compound & symmetry & case & theory & result \\
\hline
BaCuAlSi$_{2}$ & I$\bar{4}$m2 & +1.6% uniaxial strain along [001], other dimensions held & r2SCAN meta-GGA & D(E) averaged from about 0.2 eV below to about 0.2 eV above E$_{F}$ 0.216 states/eV per atom; strain energy E$_{s}$ 2.023 meV atom⁻¹; longitudinal stress in uniaxial tension (+) or compression (−) 1.906 GPa \\
K2SrSnTe4 & I-42m & +1.5% uniaxial strain along [100], other dimensions held & HISS+SOC & computed E$_{g}$ (direct) 1.921 eV \\
Ti$_{4}$Pt$_{4}$Sn$_{3}$Si & P$\bar{4}$3m & - & r2SCAN meta-GGA & heat of formation -0.96 eV atom⁻¹ \\
KGaGeS4 & I-4 & on the lattice of KGaSnS4 & DFT-LDA & minimum optical phonon frequency ω$_{min}$ at the Γ point (imaginary modes negative) 72.62 cm-1 \\